Computed values

crystal; theory; remark; log10(kd/s⁻¹) for desorption at 200 °C; log10(kd/s⁻¹) for desorption at 300 °C; log10(kd/s⁻¹) for desorption at 400 °C
AlH2(EtCp) adsorbed on Al-terminated NiAl(100); detailed balance with unit sticking on rev-vdW-DF2; "this method missed its lab check on binding energies; an adsorbate's ring lies on the surface, and has nearly left its metal"; -16.7; -10.1; -5.6